ωB97M-V//ωB97X-D3(BJ) gives H + MoO2I2 → HI + MoO2I (abstraction, gas phase) a ratio of the Eckart tunneling-corrected to the uncorrected rate constant for the highest TS at 100 °C of 1, a ratio of the Eckart tunneling-corrected to the uncorrected rate constant for the highest TS at 200 °C of 1, a ratio of the Eckart tunneling-corrected to the uncorrected rate constant for the highest TS at 300 °C of 1 and a ratio of the Eckart tunneling-corrected to the uncorrected rate constant for the highest TS at 400 °C of 1.

ωB97M-V//ωB97X-D3(BJ) gives the gas-phase reaction HCl + Si(NH2)3 → H + SiCl(NH2)3 (second reactant: a molecular model of a K centre, which is a threefold Si with an unpaired electron; surface modeled: silicon nitride) a ratio of the Eckart tunneling-corrected to the uncorrected rate constant for the highest TS at 100 °C of 1.1, a ratio of the Eckart tunneling-corrected to the uncorrected rate constant for the highest TS at 200 °C of 1.1, a ratio of the Eckart tunneling-corrected to the uncorrected rate constant for the highest TS at 300 °C of 1 and a ratio of the Eckart tunneling-corrected to the uncorrected rate constant for the highest TS at 400 °C of 1.

ωB97M-V//ωB97X-D3(BJ) gives the gas-phase addition WOF4 + N2H4 → W(NH2NH)(OH)F4 a ratio of the Eckart tunneling-corrected to the uncorrected rate constant for the highest TS at 100 °C of 6.4, a ratio of the Eckart tunneling-corrected to the uncorrected rate constant for the highest TS at 200 °C of 3, a ratio of the Eckart tunneling-corrected to the uncorrected rate constant for the highest TS at 300 °C of 2.1 and a ratio of the Eckart tunneling-corrected to the uncorrected rate constant for the highest TS at 400 °C of 1.7.

ωB97M-V//ωB97X-D3(BJ) gives H + GeCl4 → HCl + GeCl3 (abstraction, gas phase) a ratio of the Eckart tunneling-corrected to the uncorrected rate constant for the highest TS at 100 °C of 2.2, a ratio of the Eckart tunneling-corrected to the uncorrected rate constant for the highest TS at 200 °C of 1.6, a ratio of the Eckart tunneling-corrected to the uncorrected rate constant for the highest TS at 300 °C of 1.4 and a ratio of the Eckart tunneling-corrected to the uncorrected rate constant for the highest TS at 400 °C of 1.3.

ωB97M-V//ωB97X-D3(BJ) gives the bimolecular gas-phase abstraction step CH3 + WCl5 → CH3Cl + WCl4 a ratio of the Eckart tunneling-corrected to the uncorrected rate constant for the highest TS at 100 °C of 1.1, a ratio of the Eckart tunneling-corrected to the uncorrected rate constant for the highest TS at 200 °C of 1.1, a ratio of the Eckart tunneling-corrected to the uncorrected rate constant for the highest TS at 300 °C of 1 and a ratio of the Eckart tunneling-corrected to the uncorrected rate constant for the highest TS at 400 °C of 1.

ωB97M-V//ωB97X-D3(BJ) predicts that the gas-phase ligand-exchange reaction SiF4 + Al(CH3)3 → SiF3CH3 + Al(CH3)2F has a ratio of the Eckart tunneling-corrected to the uncorrected rate constant for the highest TS at 100 °C of 1, a ratio of the Eckart tunneling-corrected to the uncorrected rate constant for the highest TS at 200 °C of 1, a ratio of the Eckart tunneling-corrected to the uncorrected rate constant for the highest TS at 300 °C of 1 and a ratio of the Eckart tunneling-corrected to the uncorrected rate constant for the highest TS at 400 °C of 1.

ωB97M-V//ωB97X-D3(BJ) predicts that the gas-phase insertion MoH2Cp2 + SiCl2 → MoH(SiHCl2)Cp2 has a ratio of the Eckart tunneling-corrected to the uncorrected rate constant for the highest TS at 100 °C of 1.1, a ratio of the Eckart tunneling-corrected to the uncorrected rate constant for the highest TS at 200 °C of 1.1, a ratio of the Eckart tunneling-corrected to the uncorrected rate constant for the highest TS at 300 °C of 1 and a ratio of the Eckart tunneling-corrected to the uncorrected rate constant for the highest TS at 400 °C of 1.

ωB97M-V//ωB97X-D3(BJ) gives the gas-phase reaction Si(CH3)2(N(CH3)2)2 + SiH(OSiH3)3 → Si(CH3)2(N(CH3)2)(Si(OSiH3)3) + HN(CH3)2 (second reactant: a molecular model of a hydride; surface modeled: silica) a ratio of the Eckart tunneling-corrected to the uncorrected rate constant for the highest TS at 100 °C of 1, a ratio of the Eckart tunneling-corrected to the uncorrected rate constant for the highest TS at 200 °C of 1, a ratio of the Eckart tunneling-corrected to the uncorrected rate constant for the highest TS at 300 °C of 1 and a ratio of the Eckart tunneling-corrected to the uncorrected rate constant for the highest TS at 400 °C of 1.

ωB97M-V//ωB97X-D3(BJ) predicts that the gas-phase reaction WF6 + Si(CH3)(OSiH3)3 → W(CH3)F5 + SiF(OSiH3)3 (second reactant: a molecular model of a methyl; surface modeled: a low-k organosilicate) has a ratio of the Eckart tunneling-corrected to the uncorrected rate constant for the highest TS at 100 °C of 1, a ratio of the Eckart tunneling-corrected to the uncorrected rate constant for the highest TS at 200 °C of 1, a ratio of the Eckart tunneling-corrected to the uncorrected rate constant for the highest TS at 300 °C of 1 and a ratio of the Eckart tunneling-corrected to the uncorrected rate constant for the highest TS at 400 °C of 1.

ωB97M-V//ωB97X-D3(BJ) predicts that the gas-phase protolysis Pt(acac)2 + HCl → Pt(acac)Cl + Hacac (Hacac: acetylacetone (enol), acac: acetylacetonate) has a ratio of the Eckart tunneling-corrected to the uncorrected rate constant for the highest TS at 100 °C of 1, a ratio of the Eckart tunneling-corrected to the uncorrected rate constant for the highest TS at 200 °C of 1, a ratio of the Eckart tunneling-corrected to the uncorrected rate constant for the highest TS at 300 °C of 1 and a ratio of the Eckart tunneling-corrected to the uncorrected rate constant for the highest TS at 400 °C of 0.99.

ωB97M-V//ωB97X-D3(BJ) gives the gas-phase reaction HfCl4 + SiH3OSiOSiH3 → Hf(SiCl(OSiH3)2)Cl3 (second reactant: a molecular model of a twofold Si, which is a silylene; surface modeled: silica) a ratio of the Eckart tunneling-corrected to the uncorrected rate constant for the highest TS at 100 °C of 1, a ratio of the Eckart tunneling-corrected to the uncorrected rate constant for the highest TS at 200 °C of 1, a ratio of the Eckart tunneling-corrected to the uncorrected rate constant for the highest TS at 300 °C of 1 and a ratio of the Eckart tunneling-corrected to the uncorrected rate constant for the highest TS at 400 °C of 1.

ωB97M-V//ωB97X-D3(BJ) gives the gas-phase reaction MoO2Br2 + SiF(OH)(OSiH3)2 → MoO2(OSiF(OSiH3)2)Br + HBr (second reactant: a molecular model of a silanol beside a fluoride; surface modeled: silica) a ratio of the Eckart tunneling-corrected to the uncorrected rate constant for the highest TS at 100 °C of 1.3, a ratio of the Eckart tunneling-corrected to the uncorrected rate constant for the highest TS at 200 °C of 1.2, a ratio of the Eckart tunneling-corrected to the uncorrected rate constant for the highest TS at 300 °C of 1.1 and a ratio of the Eckart tunneling-corrected to the uncorrected rate constant for the highest TS at 400 °C of 1.1.